Calculated properties

compound; symmetry; case; method; remark; result
short-circuited Ru(0001)/Pca2_1-HfO2(111)/Ru(0001) heterostructure; -; 6 cation planes thick, hcp Ru strained to fit the film, abrupt single-domain model, polarization counted from cubic fluorite, with 1/2 O added for each outermost cation at its top interface, at the bottom electrode; PBEsol with a finer k-mesh on r²SCAN+rVV10 geometries; "the same calculation in r2SCAN+rVV10 missed its lab check; includes any change in the interface's bonding"; switching-induced shift of the electron injection barrier (P away from minus toward the electrode) -0.10 eV
In-Ga-Zn oxide (amorphous, 2:1:2 metal atomic ratio); -; "O atom (bonded to 2 In and 1 Ga; 2.63 Å from the defect) at interstitial H (charge +1; as a hydroxyl; nearest metals Zn at 2.5 Å, Ga at 2.5 Å, Zn at 2.5 Å, In at 2.7 Å and In at 2.7 Å)"; r²SCAN; "not checked against measurements; a learned potential made the glass; includes a lasting rearrangement of the glass; without the cell's charged background, about 0.2 eV higher per unit of positive charge; with the core hole its sign may differ"; "initial-state contribution to the O 1s binding energy shift from the average over O atoms in the defect-free film -0.34 eV; defect-induced initial-state shift in the O 1s binding energy of the same atom -0.17 eV"
gas-phase ion-pair formation e⁻ + SnH2(NMe2) → SnH2⁻ + NMe2⁺ (rearranged) + e⁻; -; -; ωB97M-V//ωB97X-D3(BJ); not checked against measurements; thermochemical threshold at 0 K 6.17 eV
a-Hf2Si2O5N2; -; reaction Si-O + NH3 → Si-NH2 + H-O of one molecule with one Si-O bond, at one 1.61 Å bond picked for a low product, with the attacked Si bonded to 3 O and 1 N, and the leaving O to 1 Si and 1 Hf at an angle of 97° to the bond; r²SCAN on r²SCAN+rVV10 geometries; "not checked against measurements; a learned potential made the glass; other bonds change too; the search is unsure in glasses with a metal"; encounter complex energy relative to the infinitely separated molecule and glass 0.06 eV
monoclinic ZrO2; P2_1/c; strontium–tantalum defect pair (Sr_Zr–Ta_Zr), charge 0, spin 1/2, about C1 symmetry, nucleus: O with 2 Zr at 2.04 to 2.10 Å, 1 O at 2.09 Å and 1 Sr at 2.38 Å, with the most spin; r²SCAN on HSE06 geometries; "this charge is never the stable one; in a test radical the isotropic part was over 25% off the all-electron value"; "isotropic hyperfine parameter a for ¹⁷O -82.8 MHz; ¹⁷O anisotropic HFCC A_aniso (A∥ = A_iso + 2A_aniso) -84.2 MHz"
3C-SiC; F-43m; Co on Si's site, charge +1; HSE06 (partly with r²SCAN force constants) + T-matrix; "not checked against measurements; the defect's scattering is probably a little low; a charged defect's resonance can depend on the cell's size; from a small supercell, whose images affect the defect strongly"; ν_res, lowest resonant scattering frequency of phonons, sharp or broad, from phase shifts 7.1 THz
α-Al2O3(0001) slab with a fluorinated surface holding 10.2 F per nm²; -; ligand transfer F* + AlCl(CH3)2 → CH3* + AlFCl(CH3), which hands CH3 to a top Al atom (originally bonded to 2 O and 2 F), 1.37 nm² cell; rev-vdW-DF2//r²SCAN+rVV10; "r2SCAN+rVV10 missed its lab check on barriers; a higher saddle may lie on the way; a more strongly bound state lies off this path; the starting site has a lower form"; overall activation energy with desorption included, taken as the largest climb from any state to a later one 1.12 eV
monoclinic HfO2; P21/c; vacancy of O next to a vacancy of O, on the O site with 4 Hf neighbours at a mean 2.20 Å and the O site with 4 Hf neighbours at a mean 2.20 Å, net spin 0 μB at charge 0 and 1 μB at charge -1, in a metastable form at charge 0; r²SCAN; "the host also self-traps holes; such energies were too low in their lab check"; E_em for hole capture at q = -1 (vertical, if radiative) 3.35 eV
wurtzite AlN with Ca on 16.7% of the cation sites and Ge on 16.7% of the cation sites; -; stress-free, one quasi-random Al32Ca8Ge8N48 cell, lowest unconstrained path found for polarization reversal in 48 formula units; GGA-PBEsol; not checked against measurements; energy barrier for polarization reversal 58.4 meV per formula unit
4-layer stack of WSi2N4 in AbBcBbA CaAbAaC AbBcBbA BcCaCcB stacking; -; sites lettered from the bottom, anions in capitals; r²SCAN+rVV10; not checked against measurements; "areal binding energy per interlayer interface 27.65 meV Å⁻²; electrostatic potential difference (vacuum above minus vacuum below) 134.1 mV; out-of-plane 2D polarization (positive upward) 1.187 pC/m"
gaseous InEt3; -; name: triethylindium; binary-encounter-Bethe (BEB) theory on G0W0 levels//ωB97X-D3(BJ); not checked against measurements; "⟨σ_ion v⟩ for Maxwellian electrons at kT_e = 2 eV 7.9e-16 m³/s; ⟨σ_ion v⟩ for Maxwellian electrons at kT_e = 3 eV 5.7e-15 m³/s; ⟨σ_ion v⟩ for Maxwellian electrons at kT_e = 5 eV 3.4e-14 m³/s; ⟨σ_ion v⟩ for Maxwellian electrons at kT_e = 10 eV 1.7e-13 m³/s"
In-Ga-Zn oxide (amorphous, 1:1:2 metal atomic ratio); -; "Zn atom (neighbours O at 1.83, 1.90 and 1.92 Å; nearest metal Zn at 2.84 Å; 2.75 Å from the defect) at an O vacancy (charge +2; the missing O was bonded to 2 In and 2 Zn; nearest metals Zn at 1.8 Å, In at 2.3 Å, In at 2.3 Å, Zn at 2.8 Å and Ga at 3.3 Å)"; HSE06 on r²SCAN geometries; "such values missed their lab check; a learned potential made the glass"; "nuclear quadrupole coupling constant C_Q of ⁶⁷Zn 56.9 MHz; EFG tensor asymmetry 0.47"
reaction MoI4(g) + 12 SiHCl3(g) → MoSi2(s) + 6 SiCl4(g) + 4 SiCl3I(g) + 6 H2(g); -; -; RPBE//rev-vdW-DF2; this method missed its lab check, putting depositions too far uphill; "electronic contribution to the reaction energy -1.53 eV; free energy of reaction, ΔG_r, at 200 °C and a partial pressure of 1 bar for each gas -2.43 eV; free energy of reaction, ΔG_r, at 300 °C and a partial pressure of 1 bar for each gas -2.57 eV; free energy of reaction, ΔG_r, at 400 °C and a partial pressure of 1 bar for each gas -2.71 eV"
Mo3Al; Pm-3n; gold substituting for aluminum; optB86b-vdW on r²SCAN geometries; not checked against measurements; solution energy of Au relative to bulk Au and bulk Al 1.55 eV
clean strained Ge(001)-(2×1), ε_∥ = −3.0%; -; neutral Ga atom on Ge's site, 1.20 nm² cell; r²SCAN+rVV10; this method missed its lab check; segregation energy from the ninth to the sixth atomic layer, negative if favourable -0.01 eV
gaseous Al(EtCp); -; name: (ethylcyclopentadienyl)aluminium; binary-encounter-Bethe (BEB) theory on G0W0 levels//ωB97X-D3(BJ); not checked against measurements; incident electron energy at maximum ionization cross section 66 eV